DD-PBE0 gives a-InGaZnO4 (cooled at 270 K/ps) with interstitial O (remark: a learned potential made the glass; not checked against measurements, and a related check on crystals missed) a standard deviation of the ε(0/-2) transition level across defect sites of 0.15 eV and a standard deviation over sites of the (0/-2) transition level above the valence band maximum of 0.20 eV. DD-PBE0 predicts that a substitutional nitrogen impurity (N_O) in amorphous In-Ga-Zn-O of composition In:Ga:Zn = 3:1:2 (remark: a learned potential made the glass; not checked against measurements, and a related check on crystals missed) has a standard deviation of the ε(+1/-1) transition level across defect sites of 0.23 eV and a standard deviation over sites of the (+1/-1) transition level above the valence band maximum of 0.26 eV.